First-principles data

o-HfO₂ [Pca2₁], defect pair of substitutional Al on the Hf site and substitutional Al on the Hf site, charge -1, spin 1/2, about C1 symmetry, nucleus: Hf with 7 O at 2.03 to 2.30 Å, 2.2 Å from the atom with the most spin by DD-PBE0 on HSE06 geometries (remark: this charge is never the stable one; the electron may be partly the host's own) -> net spin on the atom (in its Voronoi cell) -0.006 electrons